When Ni₃Co₇ (space group Amm2) is calculated with r²SCAN, the G is 104 GPa, the E-modulus is 269 GPa, the Poisson's ratio is 0.29, the density is 9.15 g/cm³, the bulk modulus −V(∂P/∂V) is 217 GPa and the A_U is 1.5.

When Zr₂Hf₂O (space group P4/mmm) is calculated with r²SCAN, the absolute value of the nuclear quadrupole coupling constant of oxygen is 0.126 MHz and the max. NQR freq. (O) is 0.038 MHz.